Computed values

| formula | space group | case | method | surface energy [J m-2] |
|---|---|---|---|---|
| thortveitite-type Mn2P2O7 | C2/m | (110) surface, ending in 2 O over Mn | r²SCAN+U | 0.58 |